Computed values

Within PBEsol, a neutral arsenic vacancy in Ga3P2As in P-4m2 (vs. pure elements, 24 atoms/cell) is found to have a formation energy of 2.92 eV.